| formula | symmetry | functional | result |
|---|---|---|---|
| orthorhombic Rb2Ag2SeS | Amm2 | r2SCAN+rVV10 shifted to the HSE06 gap | static refractive index n(0) 2.07; ion-clamped dielectric constant 4.29; refractive index at a wavelength of 589 nm 2.22; static electronic birefringence 0.393; optical birefringence at 589 nm 0.568; energy at which direct absorption first reaches 1 per micrometre 2.81 eV |
| monoclinic SrMg3TiN4 | Cm | r2SCAN shifted to the HSE06 gap | refractive index n_b at 589 nm 2.38; refractive index at 589 nm normal to the ab plane 2.44; refractive index n_a at 589 nm 2.51 |
| hexagonal Mg5InSn3 | P6_3/mcm | r2SCAN meta-GGA | total DOS at the Fermi energy calculated with SOC 0.37 per eV per atom |
| triclinic KGaBr6 | P1 | r2SCAN+rVV10 | electron mass 23° off the [101] direction 1.1 m₀; effective electron mass at 9° to the b* axis 13 m₀; electron mass 5° off the [10−1] direction 42 m₀ |
| orthorhombic SrCa2Zn2 | Cmmm | r2SCAN meta-GGA | σ_abs/V for a small spherical nanoparticle in water at λ = 400–700 nm 59 μm²/μm³; σ_abs/V for a small spherical nanoparticle in water at λ = 700–1350 nm 4.6 μm²/μm³ |
| orthorhombic CaYSi2 | Amm2 | r2SCAN meta-GGA | elastic stiffness constant C11 166 GPa; elastic stiffness constant C12 46.2 GPa; elastic stiffness constant C13 24.2 GPa; elastic stiffness constant C22 138 GPa; elastic stiffness constant C23 38.0 GPa; elastic stiffness constant C33 147 GPa |
| tetragonal Ni9Ge2Si | P4/mmm | r2SCAN meta-GGA | plasma frequency 1.88 eV; Fermi velocity v_F (rms) 1.73 ×10⁵ m/s; electrical resistivity times electron MFP 27.9 ×10⁻¹⁶ Ω m²; min. plasma freq. 1.70 eV; maximum plasma frequency 1.96 eV; ρ_0λ along the best axis 26.1 ×10⁻¹⁶ Ω m² |
| orthorhombic Nb5Ga2Sn | Fmmm | r2SCAN meta-GGA | ε″ (interband, 3 eV) 17; ε″ (interband, 5 eV) 8.5 |
| orthorhombic Nb4RuPt3 | Pmmm | r2SCAN meta-GGA | real permittivity ε′ at 633 nm 0.80; imaginary part of the dielectric constant at a wavelength of 633 nm 30 |
| orthorhombic VCo6Al5 | Cmmm | r2SCAN meta-GGA | V 3d electron count per atom (filled states) 3.9; V 3d-band center vs. E_F (occupied states) -2.77 eV; Co 3d electron count per atom (filled states) 8.0; Co 3d-band center vs. E_F (occupied states) -2.25 eV; Al 3p electron count per atom (filled states) 2.4; Al 3p-band center vs. E_F (occupied states) -4.31 eV |
| monoclinic HfZrRh2Bi2 | Pm | r2SCAN meta-GGA | modulus of rigidity 56.9 GPa; elastic modulus (E) 150 GPa; Poisson's ratio 0.32; crystallographic density D_x 11.4 g cm⁻³; bulk modulus 136 GPa; Ranganathan–Ostoja-Starzewski anisotropy index 0.00 |
| Ba2AlV2F11 | P32 | r2SCAN+U | elastic stiffness constant C11 109 GPa; elastic stiffness constant C12 49.2 GPa; elastic stiffness constant C13 45.0 GPa; elastic stiffness constant C33 56.9 GPa; elastic stiffness constant C44 24.0 GPa; elastic stiffness constant C14 -4.6 GPa |